crystal  functional  remark  result
Im-3m V(110) on P63mc PbI2(0001) [4H polytype]  r2SCAN+rVV10  this method failed a lab check: work of separation  work of separation 1.36 J/m²
bilayer LuPS<sub>4</sub>  r2SCAN+rVV10  this method failed a lab check: work of separation  work of separation 0.227 J/m²
film of Hf<sub>3</sub>AlN(021) on Mg<sub>3</sub>P<sub>2</sub>(110)  r2SCAN+rVV10  this method failed a lab check: work of separation  work of separation 2.09 J/m²
film of Zn<sub>2</sub>SnO<sub>4</sub>(001) [spinel (100)] on PbS(100)  r2SCAN+rVV10  -  work of separation 1.24 J/m²; shortest distance across 2.31 Å; interface dipole 0.267 eV
P63/mmc MnAs(10-10) on Fm-3m MgO(100)  r2SCAN+rVV10  this method failed a lab check: work of separation  work of separation 0.361 J/m²
film of YCu<sub>5</sub>(10-10) on SnO<sub>2</sub>(100)  r2SCAN+rVV10  this method failed a lab check: work of separation  work of separation 3.41 J/m²
P42/mnm MgF2(101) on P63/m LaBr3(10-10)  r2SCAN+rVV10  -  work of separation 0.458 J/m²; shortest distance across 2.56 Å; interface dipole -0.401 eV
film of bcc W(110) on MoN(10-11)  r2SCAN+rVV10  -  work of separation 5.10 J/m²; shortest distance across 2.00 Å; contact potential 1.11 eV
R3m GeTe(11-20) on Fm-3m CaF2(111)  r2SCAN+rVV10  -  work of separation 0.235 J/m²; shortest distance across 2.07 Å; interface dipole 0.617 eV
film of Ca<sub>3</sub>PN(100) on Ca<sub>4</sub>As<sub>2</sub>O(001), lattice match 2  r2SCAN+rVV10  -  work of separation 1.17 J/m²; shortest distance across 2.22 Å; interface dipole -0.148 eV
film of PrH<sub>2</sub>(111) on BAs(111)B  r2SCAN+rVV10  this method failed a lab check: work of separation  work of separation 1.74 J/m²
film of RuAl<sub>2</sub>(111) on YNiBi(110)  r2SCAN+rVV10  -  work of separation 1.98 J/m²; shortest distance across 2.33 Å; interface dipole 0.626 eV
Fm-3m SrF2(110) on I-42d MgGeP2(100)  r2SCAN+rVV10  -  work of separation 0.310 J/m²; shortest distance across 1.72 Å; interface dipole -1.35 eV
Cr(110)–NaTaO<sub>3</sub>(120) (orthorhombic perovskite type) interface  r2SCAN+rVV10  this method failed a lab check: a work of adhesion's change between two substrates  work of separation 1.71 J/m²; work of adhesion (at most twice the metal's surface energy) 1.71 J/m²; contact angle 117 degrees
film of AlAs(110) on Rb<sub>2</sub>Se(110)  r2SCAN+rVV10  -  work of separation 0.720 J/m²; shortest distance across 2.41 Å; interface dipole 2.79 eV
film of KF(100) on GeF<sub>2</sub>(100)  r2SCAN+rVV10  -  work of separation 0.205 J/m²; shortest distance across 1.99 Å; interface dipole -1.31 eV